First-principles data

hexagonal Sc-Ta-Zr compound ScTa$_{3}$Zr$_{2}$ (P$\bar{6}$2m), on the lattice of ScHf3Zr2 / DFT-HSE06 / near-Fermi-level density of states (DOS, window half-width ≈ 0.2 eV) 0.924 states/eV per atom
Heusler Co$_{2}$MnGa, +4.5% uniaxial strain along [111] / LAK / near-Fermi-level density of states (DOS, window half-width ≈ 0.2 eV) 0.945 states/eV per atom / average Fermi velocity 2.797 10⁵ m/s / spin polarisation of the electronic states near the Fermi level -54.32 % / maximum local spin moment 3.227 μ_B; vs measured: unstrained Co2MnGa (L21, Fm-3m): ordered moment = 3 μB (for Mn)